1. bare W(110), pentakis(dimethylamido)tantalum adsorbed on a full inhibitor layer of aniline (bound by aniline → C6H6N* + ½ H2; 2.0 per nm²), less one molecule per cell,, 1.48 nm² cell: r2SCAN+rVV10 minimum H(molecule)–W(surface) distance 2.52 Å, Ta height of the precursor above the pristine layer's top heavy atom 2.9 Å, net Bader charge of the adsorbed molecule -0.07 e